First-principles data

monoclinic hafnium dioxide (P2_1/c, No. 14), (Mg_Hf–Ti_Hf) defect complex, lowest-energy configuration for each charge state
functional: HSE06
remark: the pair may not be bound; not checked against measurements
(2-/3-) CTL above the VBM: 4.35 eV
rate of change with pressure of ET − EV for the (-2/-3) level: 28 meV/GPa
d[EC − ε(-2/-3)]/dP: -27 meV/GPa

α-SiO2 (cristobalite) (101) functionalized with 4.9 NH2 groups per nm², etch step (*O)3Si(NH2) + HF(g) + H2O(g) → (*O)3SiF + H2O(g) + NH3(g) (HF replacing NH2, with H2O as the proton's relay), simulation box with 1.63 nm² in-plane area
functional: r2SCAN+rVV10
remark: the surface is metastable, as it has a lower form
ΔZPE‡ (relative to the adsorbed state): 0.01 eV
ZPE correction to ETS (referenced to the separated reactants): 0.21 eV
ZPE contribution to E_coads of both molecules before reaction: 0.20 eV
ZPE contribution to the overall reaction energy (reactants and products both separated): 0.04 eV

In(OH)2(H2O)-OSi(OH)3 + HF2⁻ reaction in water (In–O bond breaking, In silicate cluster model), explicit solvation by 3 further H2O, 1 mol dm⁻³ etchant, mechanism in which the metal first coordinates the new ligand
functional: r2SCAN-D4/SMD//B3LYP-D4
remark: this method missed its lab check; includes the metal's uptake of water; the metal may hold too few waters; forms with a further bridge, which can be much lower, were left out
Gibbs free energy of the reactant complex relative to the separated reactants at 25 °C: -65.9 kJ/mol
Gibbs free energy of the first transition state (In-F bond formation) relative to the separated reactants at 25 °C: -42.9 kJ/mol
G_rel of the 1st intermediate (intact bond, new metal-bound group other than H2O, T = 25 °C, referenced to separated reactants): -78.6 kJ/mol
Gibbs energy of the In–F bond-forming transition state (TS2) at 25 °C measured from the reactants at infinite separation: -50.1 kJ/mol
G(INT2) − G(separated reactants) at 25 °C (bond intact, new non-aqua ligand on the metal): -81.2 kJ/mol
Gibbs free energy of TS3 (2 H transfers) relative to the separated reactants at 25 °C: -71.4 kJ/mol

monoclinic zirconium oxide (P2_1/c, No. 14), Tc_Zr, charge -1, spin 1, about C1 symmetry, nucleus: Zr with 7 O at 2.05 to 2.27 Å, 3.18 Å from the atom with the most spin
functional: PBEsol on HSE06 geometries
N↑ − N↓ in the atom's Voronoi cell: 0.004 electrons

additional beryllium atom in the amorphous Mo2C matrix, initially placed in the largest voids and relaxed, averaged over sites
functional: r²SCAN
remark: this method missed its lab check; a learned potential made the glass; single hops understate the barrier to diffusion
Em of the easiest single hop: 1.39 eV
solution energy at the easiest hop's saddle against bulk Be: 1.23 eV

c-boron nitride, (C_B–S_N) defect complex, S = 1/2 center, net charge +1, symmetry ~C3v
functional: PBEsol on HSE06 geometries
total net spin on boron atoms: 0.26 electrons
total net spin on carbon atoms: 0.41 electrons
total net spin on nitrogen atoms: 0.16 electrons
total net spin on sulfur atoms: 0.17 electrons

Cl-terminated Si(100)-(2×1) (one Cl per dimer atom), one impact of a neutral 50 eV Xe atom, normal incidence, aimed 0.1 Å from the highest Si atom, on a line passing 0.75 Å from an Cl 1.9 Å above the top and 0.10 Å from an Si at the top, slab at 0 K, at the moment of greatest force on the projectile
functional: r2SCAN+rVV10 on r2SCAN geometries
remark: not checked against measurements; one trajectory, not a mean
relative potential energy (reference: substrate at rest, projectile far from the surface): 11.20 eV

N on Si's site with added H near the interface of SiO2 on Si(001) (model 3), 3.9 Å into the Si from interface 1
functional: HSE06
remark: one site in one model
net spin magnetic moment in charge state 0: 0.00 μB

beta-Ga2O3 (C2/m), Ca on Ga's site next to interstitial H, charge +1, spin 1/2, on the Ga site with 6 O at a mean 2.00 Å, about C1 symmetry, nucleus: O with 3 Ga at 1.84 to 1.98 Å, 2.78 Å from the atom with the most spin
functional: PBEsol on HSE06 geometries
¹⁷O isotropic hyperfine coupling constant: -12.0 MHz
¹⁷O dipolar hyperfine coupling T (A∥ = a_iso + 2T): -19.2 MHz
electric quadrupole interaction constant eQV_zz/h of O-17: 3.03 MHz
N↑ − N↓ in the atom's Voronoi cell: 0.123 electrons

Si-O scission of Si(CH2CH2CF3)(OH)2-OSiH3 by HF2⁻ in water, modelling a low-k film or a silane-derived monolayer, 3 additional explicit H₂O, etchant at 1 mol L⁻¹, associative reaction path
functional: PBE0-D3(BJ)/SMD//B3LYP-D4
remark: this method missed its lab check; the change with temperature is unreliable
log10 of the Eyring rate constant per bond (s⁻¹) at 80 °C and 1 M etchant: 2.0

the (11-22)[1-100] symmetric tilt grain boundary in hcp Ru, pulled along its normal at 0 K with the lateral lattice held, 44-site bicrystal 4.7 Å across at its narrowest with boundaries 13 Å apart, 450 eV cutoff
functional: RPBE
remark: not checked against measurements; a rearranged structure's, as it gave way in part first, so it may depend much on the loading steps; usually a few % past an instability
ideal tensile strength (ITS, max. normal stress): 33.5 GPa

Au adatom on freestanding monolayer 2H-WS2 under 2% biaxial tensile strain
functional: r2SCAN+rVV10
remark: not checked against measurements
binding energy of the free neutral atom to the sheet (positive if bound): 0.97 eV

O-deficient, Ag-doped monoclinic ZrO2 (P21/c), 6.25% of cation sites holding Ag and 4.69% of O sites empty for charge neutrality, fully relaxed Zr30Ag2O61 supercell, one special quasi-random structure
functional: r2SCAN+rVV10
average Bader charge of O: -1.33 e

InAlP2 (P-4m2) doped with magnesium to 3.4×10²⁰ cm⁻³ (3.12% of the aluminum sites), periodically doped ordered alloy, neutral impurities, r2SCAN cell parameters from before doping, excluding SOC
functional: r²SCAN
remark: not checked against measurements
Fermi level position below the valence band maximum of the undoped host at the same hole concentration with a jellium background: 0.151 eV

gaseous Pt(MeCp)HMe2, name: hydridodimethyl(methylcyclopentadienyl)platinum
functional: ωB97M-V without VV10//ωB97X-D3(BJ)
remark: not checked against measurements
electronic contribution to the mean static polarizability: 19.6 Å3

P21/c ZrO2 with 3.12% of the cations replaced by Ge and 3.12% by Sn, fully relaxed Zr30GeSnO64 supercell, one special quasi-random structure
functional: PBEsol
orientationally averaged static dielectric constant, clamped cell: 20.5
smallest principal static relative permittivity, strain-clamped: 17.0
intermediate principal clamped static permittivity ε^S: 21.0
highest principal component of the static clamped-strain permittivity: 23.5

non-crystalline Ga-Zn oxide of metal composition Ga:Zn = 5:1, Ga atom (bonded to 4 O at 1.82 to 1.89 Å), defect-free, melt-quenched sample 4
functional: LAK on r2SCAN geometries
remark: such values missed their lab check; a learned potential made the glass
quadrupole interaction constant C_Q of the ⁷¹Ga nucleus: -14.6 MHz

aqueous Si(OH)3-CH2Si(OH)3 + HF reaction (Si-C cleavage, SiC or SiCO cluster model), 3 additional explicit H₂O, etchant at 1 mol L⁻¹, associative reaction path
functional: r2SCAN-D4/SMD//B3LYP-D4
remark: this method missed its lab check
largest free energy barrier at 25 °C measured from the reactants or any preceding minimum: 134.1 kJ/mol
log10 of the Eyring rate constant per bond (s⁻¹) at 25 °C and 1 M etchant: -10.7

tetragonal (P42/nmc) Hf0.5Zr0.5O2 doped with Ca on 3.12% of the cation sites, with compensating vacancies on 1.56% and uncompensated vacancies on 1.56% of the O sites, fully relaxed Zr16Hf15CaO62 supercell, one special quasi-random structure
functional: LDA
remark: the same calculation in r2SCAN+rVV10 missed its lab check; functionals disagree widely
orientationally averaged static dielectric constant, clamped cell: 45.4
smallest principal static relative permittivity, strain-clamped: 21.3
intermediate principal clamped static permittivity ε^S: 51.3
highest principal component of the static clamped-strain permittivity: 63.6

InGaZnO4 (amorphous, low density, 5.53 g/cm³), H atom (of a hydroxyl; nearest O at 0.968 and 2.40 Å; its O has In at 2.09 Å (which has 5 O), In at 2.18 Å (5 O)) at interstitial H (charge +1; as a hydroxyl; nearest metals In at 2.5 Å, In at 2.6 Å, Ga at 2.9 Å, In at 3.2 Å and In at 3.5 Å)
functional: r²SCAN
remark: such values missed their lab check, which had only other elements; a learned potential made the glass
C_Q(²H): 0.295 MHz
EFG asymmetry parameter η: 0.09

non-crystalline Ga-Zn oxide of metal composition Ga:Zn = 2:1, Ga atom (bonded to 4 O; 2.34 Å from the defect) at an O vacancy (charge +2; the missing O was bonded to 2 Ga and 2 Zn; nearest metals Ga at 2.1 Å, Ga at 2.3 Å, Zn at 2.4 Å, Zn at 2.7 Å and Ga at 3.6 Å)
functional: HSE06 on r2SCAN geometries
remark: such values missed their lab check; a learned potential made the glass
quadrupole interaction constant C_Q of the ⁷¹Ga nucleus: -40.7 MHz

wurtzite aluminium nitride (P6_3mc, No. 186), Os_Al, charge +3, spin 1, about C3v symmetry, nucleus: N with 4 Al at 1.87 to 1.98 Å, 2.91 Å from the atom with the most spin
functional: r2SCAN on HSE06 geometries
¹⁴N quadrupole coupling constant e²qQ/h: 0.68 MHz
N↑ − N↓ in the atom's Voronoi cell: -0.008 electrons

reaction Al(CH3)2Cl* → Al(CH3)Cl* + CH3* on Al-terminated RuAl(100) precovered with 1.9 dmbd per nm², 1.61 nm² cell, dmbd: 2,3-dimethylbutadiene
functional: r2SCAN+rVV10//rev-vdW-DF2
remark: the same calculation in rev-vdW-DF2 missed its lab check on clean surfaces' barriers; the clean surface's cell may differ in width
coverage-induced shift of the transition-state energy from its clean-surface value, both relative to the gas phase: -0.19 eV

amorphous multicomponent oxide with In, Ga and Zn cations in a mole ratio of 5:1:6, O atom (bonded to 1 In, 1 Ga and 1 Zn; 2.31 Å from the defect) at interstitial H (charge +1; as a hydroxyl; nearest metals In at 2.6 Å, In at 2.7 Å, In at 2.7 Å, Zn at 2.9 Å and Ga at 2.9 Å)
functional: r²SCAN
remark: not checked against measurements; a learned potential made the glass; includes a lasting rearrangement of the glass; without the cell's charged background, about 0.2 eV higher per unit of positive charge; with the core hole its sign may differ
initial-state oxygen 1s core-electron binding energy minus its mean value in the film without defects: -0.20 eV
O 1s binding energy shift in the initial-state approximation, relative to the same atom without the defect: 0.10 eV

uptake of one C2H8O7P2 molecule by [Ru(OH)4(H2O)2](aq) to produce [Ru(C2H5O7P2)(OH)(H2O)2](aq) with loss of 3 H2O, ligand, in any protonation state: 1-hydroxyethane-1,1-diphosphonate
functional: ωB97M-V/C-PCM//B3LYP-D4 with no outer waters
remark: not checked against measurements, and ωB97M-V/SMD's mean absolute error on binding constants is 9.3 log units
base-10 logarithm of the equilibrium constant at 25 °C: 17.3

attack of aqueous HF on SiH(SiH3)2–H (molecular model of Si) with Si–H bond rupture, no added explicit waters, c(etchant) = 1 mol dm⁻³, adduct-free direct pathway
functional: ωB97M-V/SMD//B3LYP-D4
remark: this method missed its lab check
Gibbs free energy of the reactant complex relative to the separated reactants at 25 °C: 19.8 kJ/mol
relative Gibbs free energy of the TS for Si–F formation, Si–H cleavage and H transfer at 25 °C (separated reactants = 0): 169.2 kJ/mol
free energy of the product complex with respect to the isolated reactants at 25 °C: -61.2 kJ/mol

TiCpCl3 adsorbed on Al-terminated Al3Ti(110) precovered with 2.9 CH3CH(CH2)CH3 per nm², slab area 1.4 × 10⁻¹⁴ cm² per cell
functional: rev-vdW-DF2
remark: the program warned about an electronic state; the search may have missed a lower arrangement of the layer
q_ads (Bader): -0.86 e
work-function difference between the surface with and without the adsorbate: -0.50 eV
harmonic ν_max of the adsorbate: 3153 cm-1

sublimation 1/2 Hf2(C7H17N2O)2(OiPr)6(s) → HfC16H38N2O4(g) (C7H17N2O has SMILES CN(C)CC([O-])CN(C)C), molecular crystal, SG C2/c, 4 f.u./primitive cell, hypothetical packing from the Zr analog, disordered structure modeled as ordered
functional: r2SCAN-D4//rev-vdW-DF2
remark: the same calculation in rev-vdW-DF2 missed its lab check on differences between like compounds
static sublimation energy without vibrational contributions: 165.7 kJ/mol
enthalpy of sublimation at 298 K, estimated as the static sublimation energy minus 2RT: 160.7 kJ/mol

BP (F-43m) with Ge on 6.25% of the P sites (2.7×10²¹ cm⁻³), periodic array of neutral dopants, at the undoped r2SCAN lattice, no spin-orbit coupling
functional: TASK on r2SCAN geometries
remark: not checked against measurements
Ω_cell × rms hole–dopant matrix element Mkk′ for k and k′ 0.98 Å⁻¹ apart at 0.48 eV from the band edge: 99 eV Å³

gas-phase conversion of BCl2CH3 to BCl3 via protonolysis by HCl with release of CH4
functional: transition-state theory with Eckart tunneling on r2SCAN-D4//ωB97X-D3(BJ)
remark: the same calculation in ωB97M-V missed its lab check on rates
log10 of the bimolecular rate constant in cm³/(molecule·s) at 100 °C (high-pressure limit): -29.0
log10 of the bimolecular rate constant in cm³/(molecule·s) at 200 °C (high-pressure limit): -25.7
log10 of the bimolecular rate constant in cm³/(molecule·s) at 300 °C (high-pressure limit): -23.5
log10 of the bimolecular rate constant in cm³/(molecule·s) at 400 °C (high-pressure limit): -21.9

elementary step CH3CH(CH3)CH3* + * → CH3C(CH3)CH3* + H* on NiAl(100) with Al termination
functional: harmonic transition-state theory on RPBE//rev-vdW-DF2
remark: the reactant is unbound in this method, so this means little
log10 k_fwd (s⁻¹) at 200 °C: -2.8
log10 k_fwd (s⁻¹) at 300 °C: -0.2
log10 k_fwd (s⁻¹) at 400 °C: 1.6

a single Pt adatom at a close-packed step of Ag(100)
functional: transition-state theory on PBEsol with r2SCAN+rVV10's prefactor
remark: the same calculation in r2SCAN+rVV10 missed its lab check on barriers; the adatom is metastable, as it's lower once it enters or rearranges the surface
per-path rate constant for adatom hopping on the terrace at 25 °C: 2.3e-07 s⁻¹
per-path rate constant for adatom hopping on the terrace at 100 °C: 0.0015 s⁻¹
per-path rate constant for adatom hopping on the terrace at 250 °C: 35 s⁻¹
per-path rate constant for adatom hopping on the terrace at 400 °C: 9000 s⁻¹